Calculated properties

Task: estimate the GGA-PBEsol result for an uncharged 180° domain wall in an NbOI2-type monolayer of NbOClBr (Cl above, Br below) (started within a pair of chains, two walls per 2 cells) (remark: not checked against measurements; the wall may be at a saddle, and functionals differ widely).
Answer: domain-wall energy per unit length (negative when stripes are favoured) 0.73 meV/Å and peak polar displacement between the walls normalised to that of the uniformly polarised layer 0.96